Rh4Pt8In (C2/m) | r²SCAN | cell volume per atom: 15.2 Å³ per atom